Computed values

Crystal	Case	Theory	IAO partial charge of Co [e]	Mean intrinsic atomic orbital charge per acetylacetonate ligand [e]	Average net charge per water ligand from IAO population analysis [e]	Most positive H atomic charge (IAO) [e]	Spin population ρs(Co)
neutral complex [Co(C5H7O2)2(H2O)2] in water	octahedral, quartet, ligand bound by 4 carbonyl O; ligand, in any protonation state: acetylacetonate	ωB97M-V/SMD//B3LYP-D4 with no outer waters	1.39	-0.76	0.07	0.427	2.77